DFT results

When P63/mmc GaS (0001)/I4/mmm KAgO (110) is calculated with r2SCAN+rVV10 with HSE06 band edges, the valence-band edge of GaS above that of KAgO is -1.07 eV and the conduction-band edge of GaS above that of KAgO is -1.76 eV.
We ran r2SCAN on the Tl3La–a-HfO2 interface (remark: a learned potential made the glass) and found that its metal work function after separation from the dielectric is 2.888 eV and its work of separation W_sep without relaxation is 1.759 J/m².